Calculated properties

CdZn5Te2SSe3 [Cm]; DFT (LDA); mean interatomic distance between sulfur and its 4 nearest neighbouring atoms 2.357 Å; mean interatomic distance between tellurium and its 4 nearest neighbouring atoms 2.580 Å
Cd₈Zn₄Se₃S₅Te₄ [#1]; DFT-PBEsol; mean interatomic distance between sulfur and its 4 nearest neighbouring atoms 2.486 Å
Cd₆Te₄SSe [#8]; DFT-PBEsol; mean interatomic distance between sulfur and its 4 nearest neighbouring atoms 2.573 Å; mean interatomic distance between tellurium and its 4 nearest neighbouring atoms 2.800 Å
Cd2Al4Se5S3 [Cm]; DFT (LDA); mean interatomic distance between sulfur and its 4 nearest neighbouring atoms 2.450 Å; mean interatomic distance between selenium and its 4 nearest neighbouring atoms 2.539 Å
Cd3ZnSe2S2 [Pmm2]; DFT-PBE; mean interatomic distance between sulfur and its 4 nearest neighbouring atoms 2.535 Å
ordered Cd₀.₇₅Hg₀.₂₅S [#6]; DFT-PBE; mean interatomic distance between sulfur and its 4 nearest neighbouring atoms 2.572 Å
Cs₂H₂SeSO₈ [#7]; DFT-PBEsol; mean interatomic distance between sulfur and its 4 nearest neighbouring atoms 1.496 Å; mean interatomic distance between selenium and its 4 nearest neighbouring atoms 1.674 Å
ordered Hg₀.₅Zn₀.₅Se₀.₁₂₅S₀.₃₇₅Te₀.₅ [#6]; DFT-PBE; mean interatomic distance between sulfur and its 4 nearest neighbouring atoms 2.512 Å; mean interatomic distance between selenium and its 4 nearest neighbouring atoms 2.626 Å
Hg4Zn6Te5SSe4 [Pm]; DFT-PBE; mean interatomic distance between sulfur and its 4 nearest neighbouring atoms 2.467 Å; mean interatomic distance between tellurium and its 4 nearest neighbouring atoms 2.736 Å
ScNi₆C₂S₂ [#6]; DFT-PBEsol; mean interatomic distance between sulfur and its 4 nearest neighbouring atoms 2.267 Å
Zn₆TeS₂Se₃ [#5]; DFT-PBEsol; mean interatomic distance between sulfur and its 4 nearest neighbouring atoms 2.340 Å; mean interatomic distance between tellurium and its 4 nearest neighbouring atoms 2.591 Å
GeSc2Te3S [Imm2]; DFT (LDA); mean interatomic distance between sulfur and its 4 nearest neighbouring atoms 2.726 Å